Calculated properties

PBEsol gives SrRh5P2 (space group No. 71) a density of states within about 0.4 eV of the Fermi level of 0.597 states/eV per atom, a shear modulus (Hill average) of 71.11 GPa, a Young's modulus (Hill average) of 187.9 GPa, a Poisson's ratio (Hill average) of 0.321, a longitudinal speed of sound in a polycrystal of 5.498 km/s and a transverse speed of sound in a polycrystal of 2.823 km/s.

LDA predicts that Ag5SnSe6 (space group No. 12) has a density of states within about 0.4 eV of the Fermi level of 0.415 states/eV per atom.

rev-vdW-DF2 gives Ta2WGe3Si3 (space group No. 5) a density of states within about 0.4 eV of the Fermi level of 0.299 states/eV per atom.

LDA predicts that Cu substituting for Ir in Mg4IrZn (space group I4/mcm) (1 in 8) has a density of states within about 0.4 eV of the Fermi level of 0.407 states/eV per atom.

HSE06 gives a Sb dopant on a Bi site (next to 4 Bi and 8 Th) in ThBi (space group No. 74) (1 in 16) a density of states within about 0.4 eV of the Fermi level of 0.751 states/eV per atom.

BEEF-vdW gives ordered Cu2Al0.5In0.5S3 (space group No. 8) a density of states within about 0.4 eV of the Fermi level of 0.541 states/eV per atom.

PBEsol gives a (110)-oriented Ga surface (space group No. 63) (13.1 Å film) a density of states within about 0.4 eV of the Fermi level of 0.363 states/eV per atom.

PBEsol predicts that a Cd dopant on an Au site (next to 6 Ag and 6 Au) in Au7Ag2 (space group No. 162) (1 in 21) (remark: doubtful) has a density of states within about 0.4 eV of the Fermi level of 0.292 states/eV per atom.

MS1 gives a Ni dopant on a Co site in Mo3Co (space group No. 223) (1 in 8) a density of states within about 0.4 eV of the Fermi level of 0.862 states/eV per atom, a spin polarisation near the Fermi level of -14.66 %, a net spin moment of the cell of 12.78 μB and a largest spin moment on one atom of 1.477 μB.

r2SCAN+SOC gives V2CS (space group R-3m) a density of states within about 0.4 eV of the Fermi level of 0.663 states/eV per atom.

HSE06 gives a neutral H interstitial in Hf5ZrC3N3 (space group P3m1) (36-atom cell) a density of states within about 0.4 eV of the Fermi level of 0.179 states/eV per atom.

r2SCAN+rVV10 gives a neutral missing Ga atom (next to 2 Cu and 3 Ga) in SrCuGa6 (space group No. 123) (32-atom cell) a density of states within about 0.4 eV of the Fermi level of 0.265 states/eV per atom.

optB88-vdW gives La8As5S3 (space group R-3m) a density of states within about 0.4 eV of the Fermi level of 0.306 states/eV per atom.

HSE06 predicts that a neutral Al-on-Ti antisite (site 1 of 2) in Ti2AlC (space group R3m) (64-atom cell) has a density of states within about 0.4 eV of the Fermi level of 0.288 states/eV per atom.

HSE06 predicts that a neutral missing C atom (site 4 of 5) in HfZr3WC5 (space group No. 160) (30-atom cell) has a density of states within about 0.4 eV of the Fermi level of 0.152 states/eV per atom.

HSE06 gives Sc4RhPd3 (space group No. 123) a density of states within about 0.4 eV of the Fermi level of 0.482 states/eV per atom.